Simulation summary

Pd3InSn2 in #63, (110)-oriented surface, 12.2 Å thick by r²SCAN+SOC (remark: doubtful: it includes the strain energy of another functional's geometry) → surface energy per unit area 1.06 J/m^2